First-principles data

LAK on r²SCAN geometries predicts that Ta-doped β-Ga2O3 (C2/m, 2.5% of Ga sites substituted, 9.5×10²⁰ cm⁻³) (periodically repeated neutral dopants, site with 6 O neighbors, r2SCAN lattice constants of the pristine host, no SOC) (remark: not checked against measurements) has a Ta character at the bottom of the conduction band of 19 % and an exchange splitting of the conduction band minimum (minority minus majority spin) of 0.106 eV. LDA on r²SCAN+rVV10 geometries predicts that a free-standing (201) slab of antipolar orthorhombic (Pbca) ZrO2 with 5 cation layers (Miller indices referred to a 10.1 × 5.3 × 5.1 Å cell, clean surface) (remark: not checked against measurements) has a ΔE_bulk of the parent phase relative to the m-phase (P21/c) of 26.4 meV per cation. r²SCAN+rVV10 gives SiMe3Cl adsorbed on amorphous Al2O3 with 7.2 OH per nm² (not dissociated, surface concentration 0.90E14 cm-2) (remark: not checked against measurements; one small patch, and a learned potential made the glass; the surface is metastable, as it has a lower form; at best metastable, as a reacted form is lower in r2SCAN+rVV10) an adsorption energy, defined as E(adsorbate/surface) − E(surface) − E(free adsorbate) of -0.71 eV. LDA gives polar orthorhombic Hf0.5Zr0.5O2 (space group 29) with cation-site Ca at 3.12% and compensating O vacancies on 1.56% of the O sublattice (zero stress, one Zr16Hf15CaO63 SQS supercell, coherent switching path through the t-phase) (remark: the same calculation in r2SCAN+rVV10 missed its lab check; real films switch at far lower fields) an intrinsic switching field from the maximum slope of the energy path, forward of 9.3 MV/cm and a homogeneous-switching coercive field from the path's steepest slope, backward of 8.5 MV/cm. r²SCAN+rVV10 predicts that a C atom (in C3H8AlO2; bonded to H, O and 2 C) of the adsorbed product of the step O-AlMe(OiPr)* + H2O → O-Al(OH)(OiPr)* + CH4 (earlier: AlMe2(OiPr) monomer binds at O-H and loses Me as CH4) on amorphous InGaZnO4 surface with OH at an areal density of 6.9 nm⁻² (coverage 0.86 × 10¹⁴ cm⁻²) (remark: one small patch, and a learned potential made the glass; the surface is metastable, as it has a lower form; the product may have lower forms) has a C-H bond distance of 1.09 Å, a C-O bond distance of 1.46 Å, a lower end of the C–C bond-length range of 1.51 Å, a max. C-C bond distance of 1.52 Å and a vertical position with respect to the top non-H surface atom prior to adsorption of 1.5 Å. rev-vdW-DF2 predicts that SiCl3N(CH3)2* on the Ni-terminated δ-Ni2Si(100) surface (axes b < a < c) has a shortest N–Ni bond length between adsorbate and surface of 2.09 Å, a shortest Cl–Ni bond length between adsorbate and surface of 2.33 Å, a C–N bond length in the adsorbate of 1.50 Å, a N–Si bond length in the adsorbate of 1.77 Å and a length of the longest Si-Cl bond within the adsorbed species of 2.08 Å. ωB97M-V/C-PCM//B3LYP-D4 predicts that the aqueous cleavage of the Si-O bond of Si(OH)3-OSiH3 (a cluster model of SiO2) by water (helped by acetic acid) (3 additional explicit water molecules, 1 M etchant, associative mechanism) (remark: this method missed its lab check) has a Gibbs energy change ΔG for forming the prereaction complex from the separated reactants at 25 °C of 9.4 kJ mol⁻¹, a relative Gibbs energy of TS1 (Si-O formation, 25 °C, separated reactants taken as zero) of 62.6 kJ mol⁻¹, a free-energy difference at 25 °C (first intermediate, an adduct, minus separated reactants) of 60.4 kJ mol⁻¹, a ΔG of TS2 vs. separated reactants (H transfer, 25 °C) of 88.2 kJ mol⁻¹, a second-intermediate free energy referenced to the free reactants (adduct, 25 °C) of 85.6 kJ mol⁻¹ and a ΔG(INT3, adduct) vs. separated reactants at 25 °C of 72.0 kJ mol⁻¹. r²SCAN on r²SCAN+rVV10 geometries gives an N atom (bonded to 2 C and Si, and to Hf of the surface) of intact adsorbed trimethyl(pyrrolidino)silane on amorphous HfO2 surface with OH at an areal density of 6.7 nm⁻² (coverage 0.84 × 10¹⁴ cm⁻²) (remark: one small patch, and a learned potential made the glass) a Bader atomic charge q(N) in the electronic ground state of -1.47 e, a QTAIM charge of N in the presence of the core hole, including the hole's charge of -1.30 e and a number of electrons gained by the adsorbate on core-hole formation from Bader analysis, which overestimates the charge transfer of 0.13. HSE06 + Boltzmann transport with a constant mean free path gives SnIrZr (space group #190) (r²SCAN geometry) (remark: the same calculation in r2SCAN missed its lab check; so anisotropic that a polycrystal's value can lie far from the mean) an initial slope dρ_H/dB of the ordinary Hall resistivity for B ∥ a at 295 K (negative if electron-like) of -9.56 ×10⁻¹⁰ m³/C, a weak-field ordinary Hall constant at 295 K for a c-axis field (positive if hole-like) of -27.1 ×10⁻¹⁰ m³/C and a direction-averaged ordinary low-field Hall coefficient RH at 295 K (negative for electrons) of -15.4 ×10⁻¹⁰ m³/C. RPBE gives the Si adatom on Ni/Si-terminated L12 Ni3Si(111) (ideal cut) (remark: not checked against measurements; uses lower magnetic states in which it wasn't relaxed) an effective energy of formation at 300 °C with respect to the bulk stoichiometric crystal of 0.81 eV. PBEsol predicts that randomly placed Ti atoms on Al sites in TiAl3 (space group #139) (D0₂₂-type, defect concentration 8% on the aluminum sublattice, 6.2 per 100 sites overall) has a N(EF) of 0.58 states/(eV atom). r²SCAN+rVV10 gives one Ca adatom on free-standing graphene with a V2(H)4 divacancy, i.e. one H bonded to each of the 4 rim atoms (remark: this method missed its lab check) a binding energy at the most stable site, relative to the free atom (positive = bound) of 1.66 eV, a penetration transition-state energy vs. free atom of 0.57 eV, an E_f at the lowest-energy site (μ_Ca = bulk Ca) of 0.58 eV, a transition-state energy for passing through the sheet, relative to bulk Ca of 2.80 eV, an energy at the most stable site relative to an adatom on the pristine sheet of -0.46 eV and an energy relative to an adatom on the pristine sheet at the transition state for passing through of 1.76 eV.